{"compound": "LiTiRhPb", "space_group": "F-43m", "system": "on the lattice of LiZrRhPb", "method": "r2SCAN", "calculated smallest direct gap [eV]": 1.399}
{"compound": "AuNi₄Hf", "space_group": "F-43m", "method": "r2SCAN", "volume [Å³/atom]": 12.8}
{"compound": "P₄Te₃", "space_group": "R-3m", "method": "PET-OMAD-S (machine-learned potential)", "lowest optical phonon at the zone centre (negative if imaginary) [cm⁻¹]": 72.78}
{"compound": "GaKC₂O₆", "space_group": "R-3", "method": "SevenNet-0 (machine-learned potential)", "remark": "without LO-TO splitting", "highest zone-center phonon frequency [cm-1]": 1353}
{"compound": "ordered Ga₀.₆Al₀.₄P₀.₂As₀.₈", "space_group": "R3m", "method": "r2SCAN", "formation energy [eV/atom]": -0.54}
{"compound": "ordered Al₀.₇₅Ga₀.₂₅P₀.₅As₀.₅", "space_group": "Amm2", "system": "-0.8% uniaxial strain along [100]", "method": "r2SCAN+D3(BJ)", "lowest optical phonon at the zone centre (negative if imaginary) [cm⁻¹]": 79.41, "mean electronic relative permittivity": 8.307, "long-wavelength refractive index (mean over directions)": 2.882}
{"compound": "Rh₂MgCaN₂", "space_group": "Fmmm", "method": "MS-PBEl", "formation energy [eV/atom]": -0.27}
{"compound": "LaTiC", "space_group": "Pmmn", "method": "PBEsol", "phonon-limited resistivity at 300 K [μΩ cm]": 63.3}
{"compound": "Al₂PbSi₂O₈", "space_group": "P-3", "method": "HSE06", "calculated smallest direct gap [eV]": 5.740}
{"compound": "Hf₃Se₅Te", "space_group": "R3", "method": "rev-vdW-DF2", "volume [Å³/atom]": 26.4}
{"compound": "Ge₇C", "space_group": "Amm2", "method": "PBEsol", "density of states within about 0.2 eV of the Fermi level [states/eV per atom]": 0.137, "shear modulus (Hill average) [GPa]": 47.08, "Young's modulus (Hill average) [GPa]": 117.5, "Poisson's ratio (Hill average)": 0.248, "Vickers hardness (empirical estimate) [GPa]": 7.109, "longitudinal speed of sound in a polycrystal [km/s]": 5.089}
{"compound": "BaLaPt4", "space_group": "F-43m", "method": "MACE-MPA-0 (machine-learned potential)", "bulk modulus [GPa]": 114}
{"compound": "CoCrTa₂", "space_group": "Fm-3m", "method": "r2SCAN", "density [g/cm³]": 13.55, "mean distance to the nearest neighbour [Å]": 2.660, "lattice constant a [Å]": 6.143, "mean distance from the Co site to its 8 nearest neighbours [Å]": 2.660}
{"compound": "Hg₆MgSe₆Te", "space_group": "R3m", "method": "PET-OMat-S+D3(BJ) (machine-learned potential)", "formation energy [eV/atom]": -0.25}
{"compound": "PbSn₂GeSe₂Te₂", "space_group": "Pm", "method": "HISS", "calculated smallest direct gap [eV]": 0.784}
{"compound": "K2Na2SnO4", "space_group": "C2/m", "method": "LDA", "remark": "doubtful", "hole mass (harmonic mean over directions) [m_e]": 1.288}